Simulation summary

ZrSnS3 (Pnma), S self-interstitial (S_{i}) by r²SCAN+rVV10 with HSE06 band edges (remark: further charges may be stable) -> transition level above valence band (0/-2) 1.15 eV, transition level below conduction band (0/-2) 0.38 eV
BaY2Te4 (Pnma), H interstitial defect (H_{i}) by HSE06 -> transition level above valence band (+1/-1) 0.74 eV, transition level below conduction band (+1/-1) 0.67 eV
3C-carborundum, substitutional Al impurity at the Si site (AlSi) by r²SCAN with HSE06 band edges -> transition level above valence band (0/-1) 0.18 eV, transition level below conduction band (0/-1) 2.05 eV; vs lab value: SiC (3C, F-43m): defect level above the valence band = 0.257 eV (for Al, 77 K, acceptor, Si site, free-to-bound luminescence), defect level above the valence band = 0.26 eV (for Al, 300 K, acceptor)
tetragonal BaTiO3 (P4mm), S on O's site, site 1b at 0.5 0.5 0.04 by HSE06 (remark: By its imaginary polar vibration the perfect crystal would distort at 0 K, and these numbers are for the undistorted form) -> transition level above valence band (+2/0) 1.35 eV, transition level below conduction band (+2/0) 2.01 eV
Cd4ZnSe5 (R3m), vacancy on the Zn sublattice (VZn) by r²SCAN+rVV10 with HSE06 band edges -> transition level above valence band (+2/0) 0.28 eV, transition level below conduction band (+2/0) 1.29 eV, transition level above valence band (-1/-2) 0.83 eV, transition level below conduction band (-1/-2) 0.74 eV
corundum (aluminium oxide), vacancy on the O sublattice next to a substitutional C impurity at the Al site (VO–CAl) by r²SCAN (remark: C_Al–v_O(-2) can rearrange into a lower defect; C_Al–v_O(-4) can rearrange into a lower defect; C_Al–v_O(-4) may not be converged; C_Al–v_O can rearrange into a lower defect; the host may rearrange around C_Al–v_O(-4)) -> transition level above valence band (-2/-4) 6.24 eV
chalcopyrite silver gallium ditelluride, substitutional F impurity at the Te site (FTe) by HSE06 -> transition level above valence band (+1/-1) 0.76 eV, transition level below conduction band (+1/-1) 0.52 eV
Hf3SnO8 (P2), substitutional Sb impurity at the Sn site (SbSn) by r²SCAN with HSE06 band edges -> transition level above valence band (+1/-1) 3.86 eV, transition level below conduction band (+1/-1) 1.65 eV
scandium orthoniobate (Pnc2), substitutional W impurity at the Nb site (WNb) by DD-RSH-CAM (remark: further charges may be stable) -> transition level above valence band (+1/0) 4.09 eV, transition level below conduction band (+1/0) 1.81 eV, transition level above valence band (0/-2) 5.25 eV, transition level below conduction band (0/-2) 0.66 eV
SiB3 (Imma), interstitial H by r²SCAN with HSE06 band edges (remark: further charges may be stable) -> transition level above valence band (+1/-1) 1.67 eV, transition level below conduction band (+1/-1) 0.51 eV
gallium sesquisulfide (Imm2), Ga self-interstitial (Ga_{i}) by HSE06 -> transition level above valence band (+3/+1) 1.13 eV, transition level below conduction band (+3/+1) 1.45 eV, transition level above valence band (+1/-1) 2.00 eV, transition level below conduction band (+1/-1) 0.58 eV, transition level above valence band (-1/-3) 2.49 eV, transition level below conduction band (-1/-3) 0.09 eV
hexagonal lanthanum(III) oxide, substitutional Sr impurity at the La site next to a substitutional N impurity at the O site (SrLa–NO) by PBE0 (remark: the host may rearrange around N_O–Sr_La(+1)) -> transition level above valence band (+1/-1) 2.54 eV
hexagonal gallium(III) nitride, vacancy on the N sublattice next to a substitutional Si impurity at the Ga site (VN–SiGa) by HSE06 -> transition level above valence band (+2/+1) 2.28 eV, transition level below conduction band (+2/+1) 0.92 eV, transition level above valence band (+1/0) 2.79 eV, transition level below conduction band (+1/0) 0.40 eV
Y2Se3 (Fddd), F on Se's site, site 32h at 0.12 0.37 0.21 by HSE06 -> transition level above valence band (+1/0) 2.05 eV, transition level below conduction band (+1/0) 0.03 eV
β-trisilicon tetranitride, N-on-Si antisite (NSi) by HSE06 -> transition level above valence band (-2/-3) 3.91 eV, transition level below conduction band (-2/-3) 1.86 eV
zinc-blende indium(III) phosphide, P-on-In antisite next to a substitutional N impurity at the P site (PIn–NP) by r²SCAN -> transition level above valence band (+2/0) 0.39 eV
Ba3Al4O9 (P-1), substitutional Mg impurity at the Al site (MgAl), 2i position, fractional coordinates 0.41, 0.18, 0.81 by r²SCAN with HSE06 band edges (remark: further charges may be stable) -> transition level above valence band (0/-1) 1.42 eV, transition level below conduction band (0/-1) 4.00 eV
SrMgB2O5 (P21/c), interstitial H by r²SCAN with HSE06 band edges -> transition level above valence band (+1/-1) 3.72 eV, transition level below conduction band (+1/-1) 2.90 eV
BaCuScS3 (Cmcm), substitutional Mg impurity at the Cu site (MgCu) by r²SCAN with HSE06 band edges -> transition level above valence band (+1/0) 1.74 eV, transition level below conduction band (+1/0) 0.03 eV
CdGa4As4Se (R3m), Se-on-As antisite (SeAs), 3a site at (0, 0, 0.05) by r²SCAN with HSE06 band edges -> transition level above valence band (+1/0) 1.11 eV, transition level below conduction band (+1/0) 0.00 eV
cubic boron monoarsenide, H interstitial defect next to an As-on-B antisite (H_{i}–As_{B}) by r²SCAN -> transition level above valence band (+1/0) 1.17 eV, transition level above valence band (0/-1) 1.32 eV
Hg3CdS4 (I-42m), substitutional La impurity at the Hg site (LaHg), Wyckoff position 4d (0, 0.5, 0.25) by DD-RSH-CAM -> transition level above valence band (+1/0) 0.99 eV, transition level below conduction band (+1/0) 0.00 eV
Y3Cu3Sb4 (I-43d), Sn on Sb's site by r²SCAN with HSE06 band edges -> transition level above valence band (0/-1) 0.01 eV, transition level below conduction band (0/-1) 0.61 eV
Ba2DySbO6 (Fm-3m), H interstitial defect (H_{i}) by r²SCAN with HSE06 band edges (remark: 4f levels left out) -> transition level above valence band (+1/-1) 4.03 eV, transition level below conduction band (+1/-1) 1.60 eV
bismuth platinate (Fd-3m), substitutional C impurity at the O site (CO), 48f site, fractional coordinates 0.42, 0.12, 0.12 by r²SCAN with HSE06 band edges (remark: further charges may be stable) -> transition level above valence band (0/-1) 1.22 eV, transition level below conduction band (0/-1) 0.87 eV
TlCuThSe3 (Cmcm), Cu-on-Th antisite (CuTh) by HSE06 -> transition level above valence band (-1/-2) 0.64 eV, transition level below conduction band (-1/-2) 1.62 eV, transition level above valence band (-2/-3) 0.83 eV, transition level below conduction band (-2/-3) 1.43 eV
paracelsian-type SrGa2Si2O8, substitutional N impurity at the O site (NO), on the 4e position, fractional coordinates 0.27, 0.64, 0.01 by r²SCAN with HSE06 band edges -> transition level above valence band (+2/+1) 0.58 eV, transition level below conduction band (+2/+1) 5.38 eV, transition level above valence band (+1/0) 0.72 eV, transition level below conduction band (+1/0) 5.25 eV, transition level above valence band (0/-1) 3.09 eV, transition level below conduction band (0/-1) 2.87 eV
MgCd3Te4 (I-42m), substitutional Co impurity at the Mg site (CoMg) by HSE06 -> transition level above valence band (0/-1) 1.87 eV, transition level below conduction band (0/-1) 0.15 eV
rock-salt calcium monoselenide (Fm-3m), substitutional F impurity at the Se site (FSe) by HSE06 -> transition level above valence band (+1/0) 2.86 eV, transition level below conduction band (+1/0) 0.11 eV
AgGaSiS4 (I-4), Ni on Ga's site by HSE06 -> transition level above valence band (0/-1) 0.75 eV, transition level below conduction band (0/-1) 2.81 eV, transition level above valence band (-1/-2) 3.06 eV, transition level below conduction band (-1/-2) 0.50 eV
CsAu2F7 (C2/c), vacancy on the F sublattice (VF), 8f site, fractional coordinates 0.13, 0.03, 0.05 by r²SCAN with HSE06 band edges -> transition level above valence band (+1/0) 1.71 eV, transition level below conduction band (+1/0) 2.30 eV, transition level above valence band (0/-1) 3.16 eV, transition level below conduction band (0/-1) 0.85 eV
Cu2MgSiS4 (I-42m), Li on Mg's site by r²SCAN with HSE06 band edges -> transition level above valence band (0/-1) 0.22 eV, transition level below conduction band (0/-1) 2.75 eV